DFT results

r2SCAN+rVV10 run on Cs₂YbI₄ (space group I4/mmm, tetragonal) finished: volumetric mass density = 4.54 g cm⁻³, decomposition energy (negative if stable) = 22 meV per atom, E_coh per atom = 3.14 eV per atom